{"formula": "neodymium aluminate perovskite", "sg": "R-3c, #167", "xc": "r²SCAN", "elastic constant C11 [GPa]": 383, "elastic constant C12 [GPa]": 138, "elastic constant C13 [GPa]": 99.9, "elastic constant C33 [GPa]": 426, "elastic constant C44 [GPa]": 129, "elastic constant C14 [GPa]": 35.2}
{"formula": "sodium cerium telluride (NaCeTe2)", "sg": "R-3m, #166", "xc": "r2SCAN+rVV10 shifted to the HSE06 gap", "refractive index in the long-wavelength limit": 2.41, "ε_∞": 5.82, "n(589 nm)": 2.59, "birefringence in the long-wavelength limit": 0.126, "optical birefringence at 589 nm": 0.173, "optical absorption edge at 1 μm⁻¹ (direct transitions only) [eV]": 2.37}